DFT results

With r²SCAN, we obtain for the (010) facet of AsSSe2Tl3 (Cm) (thickness t = 14.4 Å) an electron affinity of 3.44 eV.
Calculations on the (11-20) facet of ClKO3 phase II (R3m) (thickness t = 5.7 Å) with PBEsol yield an electron affinity of 1.16 eV.
Calculations on the (110) facet of zircon-type LuO4V (I41/amd) (thickness t = 9.9 Å) with PBEsol yield an electron affinity of 5.03 eV.
With BLYP, we obtain for a (0001) surface slab of AlGaO3 (film thickness ~9 Å) an electron affinity of 2.91 eV.
Calculations on the (100) facet of O2Si (P21) (thickness t = 8.7 Å) with revTPSS yield an electron affinity of 2.82 eV. In experiments on O2Si (amorphous), the electron affinity is 0.9 eV (298 K).
Calculations on the (11-20) facet of wurtzite InSb (thickness t = 6.9 Å) with HSE03 yield an electron affinity of 4.11 eV. Experiment gives InSb (F-43m) an electron affinity of 4.72 eV.
Calculations on the (11-20) surface of AlBAs2 (R3m) (3.7 Å film) with PBE0@PBE yield an electron affinity of 3.35 eV.
With PBE, we obtain for the (110) facet of Hf2IMgN3 (P4/mmm) (thickness t = 4.5 Å) an electron affinity of 3.55 eV.